DFT results

| crystal | space group | case | theory | remark | result |
|---|---|---|---|---|---|
| loss of F⁻ from RuF(CO)₃ on gas-phase electron attachment to leave neutral Ru(CO)₃ | - | - | CCSD(T)//ωB97X-D3(BJ) | not checked against measurements | thermodynamic energy threshold E_thr at 0 K 0.83 eV |
| reaction Mo(N(CH3)2)4* → Mo(CH3NCH2)(N(CH3)2)3* + H* on Mo(110) precovered with 4.6 H per nm² | - | lateral cell area: 1.75 nm² | rev-vdW-DF2 | this method missed its lab check on clean surfaces' barriers | E_a from the adsorbed reactant 0.34 eV; apparent activation energy relative to the gas-phase reactant -3.47 eV; coverage-induced shift of the transition-state energy from its clean-surface value, both relative to the gas phase 0.15 eV |
| zincblende Si₀.₅Ge₀.₅ | - | vacant Si site paired with a P-on-Ge substitution (Va_Si–P_Ge), an ordered alloy, charge 0, spin 1/2, about Cs symmetry, nucleus: Ge with 3 Si at 2.40 Å, with the most spin | r²SCAN on HSE06 geometries | - | site spin magnetisation (Voronoi-cell integration) 0.417 electrons |
| H₂S bound to hydroxylated monoclinic HfO₂(1̄11), areal OH densities: terminal 2.3/nm², bridging 2.3/nm² | - | adsorbed as the whole molecule, 0.76 per square nanometre | r²SCAN+rVV10 | not checked against measurements | E_ads (negative for stable adsorption) -0.95 eV |
| SiO₂(101) (α-cristobalite, 4.9 F/nm²) | - | etch step (*O)3SiF + H2O(g) → (*O)2SiF(OH) + *OH (H2O breaking the Si-O back bond), 1.63 nm² slab model | r²SCAN+rVV10 | - | slab HOMO energy vs. vacuum before the reaction step -9.39 eV; lowest unoccupied level of the slab relative to the vacuum level before reaction -2.33 eV; change in surface-normal dipole per cell at the TS vs. the pre-reaction surface (outward positive) 0.52 e Å |
| amorphous InGaZnO4 (cooled at 270 K/ps) | - | O atom (bonded to 1 In and 3 Zn at 1.91 to 2.30 Å), defect-free, quenched sample 4 | r²SCAN | such values missed their lab check; a learned potential made the glass | electric quadrupole coupling constant C_Q of the O-17 nucleus 3.52 MHz; EFG asymmetry parameter η 0.62 |
| 180° (010) wall between ferroelectric domains of Pca21 orthorhombic Hf₀.₉₆₄Y₀.₀₁₈Nb₀.₀₁₈O₂ | - | tetragonal mode changing sign across the wall, no offset between polar layers, locally Pbca, one random occupation of a 168-site cell | r²SCAN+rVV10 | not checked against measurements | γ_DW -32 mJ/m² |
| In-Ga-Zn oxide (amorphous, 3:1:2 metal atomic ratio) | - | In atom (bonded to 5 O; 3.40 Å from the defect) at interstitial H (charge -1; as H on metal; nearest metals In at 1.7 Å, Ga at 2.9 Å, In at 3.0 Å, In at 3.4 Å and In at 3.4 Å) | HSE06 on r²SCAN geometries | such values missed their lab check, which had only other elements; a learned potential made the glass; usually not the lowest form at this charge | ¹¹⁵In quadrupolar coupling constant C_Q -220 MHz |
| elemental ruthenium | P6₃/mmc | Ir replacing Ru at the I_1 fault, (0001) plane, | RPBE on r²SCAN geometries | not checked against measurements | ΔE_seg (site adjacent to the fault plane, nearest position, negative = segregation favored) -0.074 eV |
| atomic phosphorus adsorbed as a layer on Rh(211) | - | lateral cell area: 1.07 nm² | optB88-vdW//rev-vdW-DF2 | - | adlayer formation energy per adsorbate at 0.9/nm², with gaseous PH₃ and H₂ as reference states -2.78 eV; adlayer formation energy per adsorbate at 3.7/nm², with gaseous PH₃ and H₂ as reference states -2.64 eV; adlayer formation energy per adsorbate at 5.6/nm², with gaseous PH₃ and H₂ as reference states -2.47 eV; adlayer formation energy per adsorbate at 7.5/nm², with gaseous PH₃ and H₂ as reference states -2.24 eV; adlayer formation energy per adsorbate at 9.4/nm², with gaseous PH₃ and H₂ as reference states -1.95 eV; adlayer formation energy per adsorbate at 11.2/nm², with gaseous PH₃ and H₂ as reference states -1.69 eV |
| reaction 2/3 AlH3(N(CH3)3)(g) + 1/2 [NiCl2]2(g) → Ni(s) + 2/3 AlCl3(g) + 2/3 N(CH3)3(g) + H2(g) | - | - | rev-vdW-DF2 | this method missed its lab check, putting depositions too far uphill | electronic energy change of the reaction, ΔE -2.88 eV; ΔG at 200 °C with each gas at 1 bar -3.44 eV; ΔG at 300 °C with each gas at 1 bar -3.55 eV; ΔG at 400 °C with each gas at 1 bar -3.65 eV |
| the aqueous cleavage of the Si-O bond of Si(OH)3-OGa(OH)2(H2O) (a cluster model of a silicate of Ga) by OH⁻ | - | 3 further explicit waters, etchant at 1 mol/L, associative path | PBE0-D3(BJ)/SMD//B3LYP-D4 | this method missed its lab check; the metal has fewer neighbors than in many solids, so may react far more easily than its film; the metal may hold too few waters; forms with a further bridge, which can be much lower, were left out | activation free energy at 25 °C (largest rise from the reactants or any earlier minimum) 102.8 kJ/mol; log₁₀(k_TST/s⁻¹) per bond (25 °C, [etchant] = 1 M) -5.2 |
| hydroxylated (0001) surface of α-Al₂O₃ with a bridging OH density of 15.3 nm⁻² | - | O atom (in C3H8AlO2; bonded to C and Al; accepting an H bond from O) of the adsorbed product of the step O-AlMe(OiPr)* + H2O → O-Al(OH)(OiPr)* + CH4 (earlier: AlMe2(OiPr) monomer binds at O-H and loses Me as CH4), coverage = 0.73/nm2 | HSE06 ΔSCF on r²SCAN+rVV10 geometries | not checked against measurements; the product may have lower forms | ΔBE(O 1s) vs. O bonded to C and Al in AlMe2(OiPr)(g) -1.92 eV |
| a-SiN:H with 20 at.% H (Si₄₄N₆₂H₂₆ model) | - | reaction Si-H + H2 → Si-H + H2 of one molecule with one Si-H bond, at one 1.47 Å Si–H bond selected for a low product energy, attacked Si coordinated by 1 H and 3 N, leaving H by 1 Si | r²SCAN+rVV10 | barely checked against measurements; the glass is a bond-switching model; other bonds change too; probably about 0.2 eV too low, to judge by coupled cluster on molecules | barrier height ΔE‡ relative to the infinitely separated molecule and glass 2.41 eV; transition-state energy above the molecule's lowest state beside the bond 2.55 eV |
| gas-phase reaction GaMe3(PMe3) → GaMe3 + PMe3 | - | - | ωB97M-V//PBE0-D3(BJ) | this method missed its lab check | enthalpy of bond dissociation at 298 K 68.3 kJ/mol; Δ_rG (298 K, 1 bar) 22 kJ/mol; Δ_rG (500 K, 1 bar) -11 kJ/mol; Δ_rG (700 K, 1 bar) -42 kJ/mol |
| the reaction AlCl3I* → AlCl2I* + Cl* on Al/Sc-terminated Al3Sc(111) | - | - | RPBE//rev-vdW-DF2 | this method puts whole depositions too far uphill | reaction energy at infinite separation of the adsorbed species -0.59 eV |
| the Σ13 (431)[-111] symmetric tilt grain boundary in fcc Ag | - | - | r²SCAN | - | maximum interstitial hole radius (hole center to nearest nucleus) 2.21 Å |
| N on O's site in amorphous In-Ga oxide (In:Ga = 2:1) | - | charge -1, as a nitride ion, with N bonded to Ga at 1.90 Å, Ga at 1.94 Å, In at 2.25 Å, In at 2.32 Å | r²SCAN | a learned potential made the glass | highest harmonic vibrational frequency of the defect atoms (host fixed) 663 cm⁻¹; net Bader charge of that nitrogen atom -1.55 e |
| clean (110) surface of NiAl | - | surface Al atom (bonded to 6 Ni and 4 Al, and to Cl of the adsorbate; level with the adsorbate-free surface's top heavy atom; one of 2 alike) beside reacted SiMe2Cl2 (split into C2H6ClSi (on Al and Ni) and Cl (on Al and Ni)), coverage = 1.08/nm2 | PBEsol ΔSCF on r²SCAN+rVV10 geometries | its lab check passed, but had no case like this; other products may be lower | Al 2p3/2 CLS relative to the substrate component 0.47 eV |
| bare Cu(100) surface | - | ordered monolayer of the amine C18H39N (R-NH2 → RNH2*, R = octadecyl), 3.94 × 10¹⁴ molecules/cm², 1 per cell | BEEF-vdW on rev-vdW-DF2 geometries | not checked against measurements | energy change per molecule on reaction of the gas with the uncoated surface (negative if energy is released) -1.46 eV; φ (uncoated substrate) 4.73 eV |
| amorphous TiO2 with 4.1 OH per nm² | - | reaction O-H* + Ti(NMe2)4 → O-Ti(NMe2)3* + HNMe2 (Ti(NMe2)4 = tetrakis(dimethylamido)titanium) at a full inhibitor layer of butanethiol (bound by BuSH + OH* → C4H9S* + H2O; 2.7 per nm²), less one molecule per cell,, 1.46 nm² cell | optB88-vdW//r²SCAN+rVV10 | not checked against measurements; one patch of a glass that a learned potential made | ΔE‡ relative to the separated reactants -1.36 eV; transition-state energy relative to the adsorbed state 0.32 eV; ΔE, separated reactants → adsorbed products -2.35 eV; reaction energy including product desorption, relative to the separated reactants -1.70 eV |
| 4H-SiC | P63mc | interstitial H next to interstitial N, 4H polytype, charge +1, spin 1/2, about Cs symmetry, nucleus: C with 1 H at 1.09 Å, 1 N at 1.35 Å and 2 Si at 1.87 Å, 1.35 Å from the atom with the most spin | HSE | - | smallest-magnitude principal value of the ¹³C hyperfine tensor -29.5 MHz; ¹³C hyperfine principal value A_2 (intermediate in magnitude) 30.3 MHz; ¹³C hyperfine principal value A_zz (largest in magnitude) -32.8 MHz; core polarisation term of the ¹³C isotropic HFCC -21.4 MHz |
| P diffusion into the Si-terminated C54-TiSi₂(111) surface | - | axes a < b < c, 1.5 P atoms/nm², from its most stable site on the surface to that up to 2.15 Å deep | rev-vdW-DF2 | not checked against measurements; the clean surface is partly reconstructed; the saddle leads to a state with a displaced host atom | ν_0(300 °C) 2.4e+12 s⁻¹ |
| amorphous In-Zn oxide (In:Zn = 1:3) | - | Zn atom (neighbours O at 1.90, 2.06, 2.09 and 2.10 Å; H at 1.72 Å; nearest metal Zn at 2.86 Å; 1.72 Å from the defect) at interstitial H (charge 0; as H on metal; nearest metals Zn at 1.7 Å, Zn at 2.0 Å, Zn at 2.0 Å, Zn at 2.7 Å and Zn at 3.1 Å) | HSE06 on r²SCAN geometries | a learned potential made the glass; the structure isn't a minimum in HSE06; the isotropic part lacks core polarization; this form is never the stable one in HSE06 | isotropic part of the ⁶⁷Zn hyperfine interaction 33.5 MHz; smallest-magnitude principal component of the zinc-67 hyperfine interaction 20.6 MHz; ⁶⁷Zn hyperfine principal value (intermediate in magnitude) 29.7 MHz; principal ⁶⁷Zn hyperfine coupling constant of largest magnitude 50.2 MHz |